crystal	method	remark	nearest-neighbour distance to Mo at the foot of the step [Å]	q<sub>Bader</sub> at the step foot [e]	Hirshfeld local magnetic moment magnitude at the bottom of the step [μ_B]
a single Ti adatom at a close-packed step of Mo(110)	r2SCAN+rVV10	the slab's magnetism may be an artefact	2.53	0.87	0.63